Calculated properties

When Rb₂PdSe₂ (#71) is calculated with SevenNet-l3i5+D3(BJ) (machine-learned potential), the VRH shear modulus G is 13.17 GPa, the isotropic Young's modulus in the Voigt–Reuss–Hill (VRH) scheme is 34.43 GPa, the Voigt-Reuss-Hill Poisson ratio ν_VRH is 0.307, the polycrystalline longitudinal sound velocity is 3.075 km s⁻¹, the shear sound speed (polycrystalline) is 1.623 km s⁻¹ and the Debye temperature from elastic wave velocities is 176.0 K.